Simulation summary

Calculations on a (100)-oriented surface of Pb<sub>2</sub>Se<sub>5</sub> [P1, no. 1] (outermost layer Se, subsurface Pb and, on the other side, outermost layer 2 Se, subsurface Se) with r²SCAN+rVV10 yield a mean surface energy of 0.43 J/m² and a mean tensile surface stress averaged over directions of 0.4 N/m.
With r2SCAN, we obtain for a self-trapped hole in Cu2P7 [C2/m] (remark: no self-trapped carrier was found) a trapping energy of 0.00 eV.